First-principles data

Calculations on the reaction Co(iPr-amd)2(g) + 3 SiH2I2(g) → CoSi2(s) + 2 HiPr-amd(g) + SiI2(g) + 4 HI(g) (HiPr-amd: N,N'-diisopropylacetamidine, iPr-amd: N,N'-diisopropylacetamidinate) with r²SCAN+rVV10//rev-vdW-DF2 (remark: this method missed its lab check, putting depositions too far uphill) yield an E_elec(products) − E_elec(reactants) of 1.40 eV, a free energy of reaction, ΔG_r, at 200 °C and a partial pressure of 1 bar for each gas of -0.67 eV, a free energy of reaction, ΔG_r, at 300 °C and a partial pressure of 1 bar for each gas of -1.08 eV and a free energy of reaction, ΔG_r, at 400 °C and a partial pressure of 1 bar for each gas of -1.50 eV.
Calculations on two parallel MoSi2N4 layers sliding from AbBcBbA BcCaCcB to AbBcBbA CaAbAaC registry (biaxial strain of -2%, stacking sequence read from the bottom up, capital letters denote anions) with optB86b-vdW (remark: not checked against measurements) yield a lattice parameter fixed to that of the isolated monolayer at the same strain of 2.845 Å, a change in the potential step ΔV = V(vacuum above) − V(vacuum below) of -215.6 mV, a switchable out-of-plane polarization P_2D (half the absolute change in dipole per area) of 0.955 pC/m, a maximum interlayer shear stress of 426 MPa, a monolayer 2D elastic constant C11 of 604.9 N/m and a monolayer 2D elastic constant C12 of 192.5 N/m.
With HSE06 on r²SCAN geometries, we obtain for a Ga atom (bonded to 4 O; 2.90 Å from the defect) at an O vacancy (charge +2; the missing O was bonded to 1 In and 2 Ga; nearest metals Ga at 2.2 Å, In at 2.3 Å, Ga at 2.7 Å, Ga at 2.9 Å and Ga at 3.3 Å) in a-In-Ga-O (cation ratio In:Ga = 1:5) (remark: such values missed their lab check; a learned potential made the glass) a ⁷¹Ga quadrupole coupling constant (C_Q) of 28.9 MHz.
Calculations on gaseous GaH2(OtBu) (name: (tert-butoxo)dihydridogallium) with G0W0@ωB97X-D3(BJ)//ωB97X-D3(BJ) (remark: not checked against measurements) yield an E_B of occupied level 2 (numbered from the HOMO, degenerate levels grouped) of 11.5 eV, an E_B of occupied level 3 (numbered from the HOMO, degenerate levels grouped) of 12.5 eV, an E_B of occupied level 4 (numbered from the HOMO, degenerate levels grouped) of 12.8 eV, an E_B of occupied level 5 (numbered from the HOMO, degenerate levels grouped) of 13.2 eV, an E_B of occupied level 6 (numbered from the HOMO, degenerate levels grouped) of 14.0 eV and an E_B of occupied level 7 (numbered from the HOMO, degenerate levels grouped) of 14.7 eV.